1. reaction NO* → N* + O* on Ni/Si-terminated NiSi(010) (axes b < a < c): rev-vdW-DF2 N-O distance in the transition state (breaking bond) 1.83 Å, magnitude of the transition state's imaginary frequency (rigid slab) 398 cm-1, net Bader charge on the adsorbate in the transition state -2.29 e, zero-point correction to the forward barrier -0.05 eV
2. surface reaction NO(ads) → N(ads) + O(ads) on Cu(111): rev-vdW-DF2 N-O distance in the transition state (breaking bond) 1.84 Å, magnitude of the transition state's imaginary frequency (rigid slab) 428 cm-1, net Bader charge on the adsorbate in the transition state -1.34 e, zero-point correction to the forward barrier -0.05 eV
3. the reaction NO* → N* + O* on Si-terminated PtSi(011) (axes b < a < c): rev-vdW-DF2 N-O distance in the transition state (breaking bond) 1.96 Å, magnitude of the transition state's imaginary frequency (rigid slab) 419 cm-1, net Bader charge on the adsorbate in the transition state -2.05 e, zero-point correction to the forward barrier -0.03 eV
4. surface reaction NO(ads) → N(ads) + O(ads) on Rh(111): rev-vdW-DF2 N-O distance in the transition state (breaking bond) 1.74 Å, magnitude of the transition state's imaginary frequency (rigid slab) 484 cm-1, net Bader charge on the adsorbate in the transition state -0.96 e, zero-point correction to the forward barrier -0.06 eV